a neutral Au atom interacting with a second neutral Au atom in vacuum (lowest electronic state found, head-on collision, vs. center-of-mass energy) was studied in scalar-relativistic MP2 (remark: not checked against measurements), where its minimum approach distance at an energy of 1 eV equals 1.991 Å, its minimum approach distance at an energy of 3 eV equals 1.913 Å, its minimum approach distance at an energy of 10 eV equals 1.758 Å, its minimum approach distance at an energy of 30 eV equals 1.555 Å, its minimum approach distance at an energy of 100 eV equals 1.294 Å and its minimum approach distance at an energy of 300 eV equals 1.042 Å.
Within GGA-PBEsol, anatase-phase TiO2 ((112) film, -3% epitaxial strain, C2/c structure) (remark: not checked against measurements) is found to have a softest optical mode frequency at Γ (24 atoms per cell, LO-TO splitting not included) of 70 cm-1 and a highest long-wavelength optical phonon frequency (24-atom cell, no longitudinal-transverse splitting) of 830 cm-1.
One impact of a neutral 5 eV Ar atom on C(0001) (graphite) (projectile launched 60° from the normal, aimed to miss one top-layer carbon atom by 1.38 Å and another by 1.31 Å, 0 K substrate, taken when the projectile feels the strongest force) was studied in PBEsol on r2SCAN geometries (remark: not checked against measurements; one trajectory, not a mean), where its E_pot relative to the resting slab plus the isolated projectile equals 0.88 eV.
An As atom (bonded to 3 H, and to Zn of the surface) of intact adsorbed AsH3 on bare amorphous InGaZnO4 (coverage 0.86 per nm²) was studied in r2SCAN+rVV10 (remark: one small patch, and a learned potential made the glass), where its min. As-H bond distance equals 1.49 Å, its maximum As–H bond length equals 1.50 Å, its As–Zn bond length to the surface equals 2.49 Å and its z − z(top heavy atom of the adsorbate-free surface) equals 0.8 Å.